Computed values

Task: estimate the r²SCAN+rVV10 result for AsBi3S6 in P2_1/m.
Answer: mean Bader charge (Bi) 1.35 e, mean Bader charge (As) 0.89 e and mean Bader charge (S) -0.82 e

Task: estimate the r²SCAN+rVV10 result for magnesium gallium selenide in I-42m.
Answer: mean Bader charge (Mg) 1.64 e, mean Bader charge (Ga) 1.09 e and mean Bader charge (Se) -0.95 e

Task: estimate the r²SCAN+rVV10 result for SiOF2 in Pnna.
Answer: mean Bader charge (Si) 3.37 e, mean Bader charge (O) -1.66 e and mean Bader charge (F) -0.86 e

Q: What does r2SCAN meta-GGA give for F6Fr2NaRh in Fm-3m?
A: The mean Bader charge (Fr) is 0.94 e, the mean Bader charge (Na) is 0.92 e, the mean Bader charge (Rh) is 1.64 e and the mean Bader charge (F) is -0.74 e.

Q: What does r2SCAN meta-GGA give for AgCaRhY in P4mm?
A: The mean Bader charge (Ca) is 1.31 e, the mean Bader charge (Y) is 1.58 e, the mean Bader charge (Rh) is -1.73 e and the mean Bader charge (Ag) is -1.17 e.

Task: estimate the r2SCAN meta-GGA result for Al2V in I4_1/amd.
Answer: mean Bader charge (V) 0.00 e and mean Bader charge (Al) 0.00 e

Q: What does r2SCAN meta-GGA give for Nb2PtTi3 in Cmmm?
A: The mean Bader charge (Ti) is 1.05 e, the mean Bader charge (Nb) is -0.55 e and the mean Bader charge (Pt) is -2.03 e.

Q: What does r²SCAN+rVV10 give for C8H13NO5S in Cmc21?
A: The mean Bader charge (C) is 0.57 e, the mean Bader charge (H) is 0.10 e, the mean Bader charge (O) is -1.22 e, the mean Bader charge (N) is -1.09 e and the mean Bader charge (S) is 1.33 e.

Q: What does r2SCAN meta-GGA give for Pd2SrZn3 in Cmcm?
A: The mean Bader charge (Sr) is 1.39 e, the mean Bader charge (Pd) is -0.77 e and the mean Bader charge (Zn) is 0.05 e.

Q: What does r²SCAN+rVV10 give for MnNiTe4 in P2/m?
A: The mean Bader charge (Ni) is 0.13 e, the mean Bader charge (Mn) is 0.83 e and the mean Bader charge (Te) is -0.24 e.

Task: estimate the r2SCAN meta-GGA result for La2Li2Si3 in Cmcm.
Answer: mean Bader charge (Li) 0.84 e, mean Bader charge (La) 1.40 e and mean Bader charge (Si) -1.49 e

Q: What does r²SCAN+U give for CsMnP6O18 in P-1?
A: The mean Bader charge (Cs) is 0.95 e, the mean Bader charge (Mn) is 2.15 e, the mean Bader charge (P) is 3.86 e and the mean Bader charge (O) is -1.46 e.

Task: estimate the r2SCAN meta-GGA result for MgPrSi2 in I4_1/amd.
Answer: mean Bader charge (Pr) 1.42 e, mean Bader charge (Mg) 1.38 e and mean Bader charge (Si) -1.40 e

Task: estimate the r2SCAN meta-GGA result for Co7Ni3 in Amm2.
Answer: mean Bader charge (Co) 0.07 e and mean Bader charge (Ni) -0.17 e

Task: estimate the r2SCAN meta-GGA result for N2Sc3 in P-3m1.
Answer: mean Bader charge (Sc) 1.55 e and mean Bader charge (N) -1.99 e

Q: What does r²SCAN+rVV10 give for Ag5LaRa2S6 in C2/m?
A: The mean Bader charge (Ag) is 0.32 e, the mean Bader charge (Ra) is 1.52 e, the mean Bader charge (La) is 1.89 e and the mean Bader charge (S) is -1.09 e.